Sr3Au2Sn3Pb [Cm] by PBEsol → average bond length from Sn to its 3 closest atoms 2.851 angstrom, average bond length from Pb to its 3 closest atoms 2.887 angstrom
Pb3Sn5Se8 [Cm] by rev-vdW-DF2 → average bond length from Sn to its 3 closest atoms 2.810 angstrom, average bond length from Pb to its 3 closest atoms 2.942 angstrom
Pb5Sn3Ca4Eu2 [C2] by PBEsol → average bond length from Sn to its 3 closest atoms 2.986 angstrom, average bond length from Pb to its 3 closest atoms 3.036 angstrom
ordered Sn0.375Ge0.625Te [Cm] by rev-vdW-DF2 → average bond length from Sn to its 3 closest atoms 3.017 angstrom, average bond length from Ge to its 3 closest atoms 2.813 angstrom
SnBa2P2 [P21/c] by r²SCAN → average bond length from Sn to its 3 closest atoms 2.616 angstrom